Simulation summary

Formula, Symmetry, Case, Theory, Result, experiment
Ga2BN3, No. 44, "(1 0 0)-oriented surface, 4.4 Å thick", HSE12s, computed smallest direct gap 2.440 eV, -
Y2O2BrI, No. 99, -, HSE12, computed smallest direct gap 5.155 eV; hole mass (harmonic mean over directions) 0.669 m_e, -
Fr2GeAs2, No. 72, -, HSE, computed smallest direct gap 1.534 eV, -
CdZn4S2Se3, No. 160, "(11-20)-oriented surface, 6.0 Å thick", HISS, computed smallest direct gap 3.359 eV, -
MgAgP, No. 216, "(1 1 0)-oriented surface, 10.7 Å thick", HSE12s, computed smallest direct gap 0.685 eV, -
lanthanum fluorosulfide, No. 187, "(11-20)-oriented surface, 16.4 Å thick", vdW-DF-cx, computed smallest direct gap 1.784 eV, "bulk LaSF (tetragonal, PbFCl type, P4/nmm): optical gap = 3.0 eV (diffuse reflectance)"
PtSnS, No. 29, "(1 0 0)-oriented surface, 6.1 Å thick", HSE12, computed smallest direct gap 2.054 eV, -
phosphorus pentabromide, No. 57, -, r²SCAN, computed smallest direct gap 2.139 eV, -